First-principles data

LiAgIn$_2$I$_4$ [P2/m, No. 10] | r2SCAN+rVV10 | band centre from the valence band top (filled shells, I 5p) -2.79 eV
Ba$_2$CeS$_4$ [Pbam, No. 55] | r2SCAN+rVV10 | band centre from the valence band top (filled shells, S 3p) -1.10 eV
RbAg$_3$ZrSe$_4$ [P$\bar{4}$3m, No. 215] | r2SCAN+rVV10 | band centre from the valence band top (filled shells, Se 4p) -2.33 eV
K2PuBr5 [Pnma] | r2SCAN+U | band centre from the valence band top (filled shells, Br 4p) -1.83 eV
BiTeAt [P3m1] | r2SCAN+rVV10 | band centre from the valence band top (filled shells, Te 5p) -1.95 eV | electrons per atom (filled shells, At 6p) 5.2 | band centre from the valence band top (filled shells, At 6p) -1.87 eV
Rb$_2$PbZnI$_6$ [R3, No. 146] | r2SCAN+rVV10 | band centre from the valence band top (filled shells, Zn 3d) -6.71 eV | electrons per atom (filled shells, I 5p) 5.5 | band centre from the valence band top (filled shells, I 5p) -1.37 eV
CsLa$_2$CuTeSe$_3$ [Cmcm, No. 63] | r2SCAN+rVV10 | band centre from the valence band top (filled shells, Cu 3d) -1.45 eV | electrons per atom (filled shells, Te 5s) 1.7 | band centre from the valence band top (filled shells, Te 5s) -10.15 eV | electrons per atom (filled shells, Te 5p) 4.7 | band centre from the valence band top (filled shells, Te 5p) -1.68 eV | electrons per atom (filled shells, Se 4p) 4.8
Cs$_2$TaSeBr$_5$ [I4mm, No. 107] | r2SCAN+rVV10 | band centre from the valence band top (filled shells, Br 4p) -1.96 eV
RbNaTlSb [R3m, No. 160] | r2SCAN+rVV10 | band centre from the valence band top (filled shells, Sb 5s) -8.29 eV | electrons per atom (filled shells, Sb 5p) 4.1 | band centre from the valence band top (filled shells, Sb 5p) -1.21 eV
FeIn$_2$S$_4$ [I$\bar{4}$2m, No. 121] | r2SCAN+rVV10 | band centre from the valence band top (filled shells, S 3p) -3.43 eV
AuAlTe$_2$ [Cc, No. 9] | r2SCAN+rVV10 | band centre from the valence band top (filled shells, Te 5p) -2.95 eV
Cs$_2$NaTl$_3$Cl$_6$ [C2/m, No. 12] | r2SCAN+rVV10 | band centre from the valence band top (filled shells, Cl 3p) -1.41 eV